Computed values

6H-SiC [P63mc], started as P63mc / r2SCAN meta-GGA / energy difference ΔE with respect to the R3m phase -0.72 meV/atom